Computed values

formula; case; functional; remark; result
amorphous HfO₂ with 6.7 OH/nm²; "tetrakis(dimethylamido)hafnium adsorbed on a full inhibitor layer of octylphosphonic acid (bound by OctPO3H2 + OH* → PC8H17O3* + H* + H2O; 5.0 per nm²), less one molecule per cell,, lateral cell area 1.19 nm², under 10 Pa of gas"; transition-state theory on r2SCAN+rVV10; "not checked against measurements; one patch of a glass that a learned potential made; the reference layer relaxed to a lower form; with estimated vibrations"; log10(equilibrium coverage) of the molecularly adsorbed species at 250 °C, as a fraction of sites and with reactions neglected -9.1
clean (100) surface of TiN; "tricarbonyl(trimethylenemethane)ruthenium adsorbed on a full inhibitor layer of 2,2,6,6-tetramethyl-3,5-heptanedione (enol) (bound by Hthd → C11H19O2* + ½ H2; 1.7 per nm²), less one molecule per cell,, supercell area of 1.78 nm²"; optB88-vdW//r2SCAN+rVV10; "not checked against measurements; its electronic state is in doubt"; adsorption energy for molecular (undissociated) adsorption, negative if favorable -1.35 eV